First-principles data

compound & space group & method & result \\
\hline
BaAu$_3$Ga$_4$ & P4/mmm, No. 123 & r2SCAN meta-GGA & mean Bader basin volume (Ba) 25.7 Å³; mean Bader basin volume (Au) 26.4 Å³; mean Bader basin volume (Ga) 16.8 Å³ \\
tetragonal UFe4Al8 & I4/mmm, no. 139 & r2SCAN meta-GGA & mean Bader basin volume (U) 21.3 Å³; mean Bader basin volume (Fe) 19.0 Å³; mean Bader basin volume (Al) 11.8 Å³ \\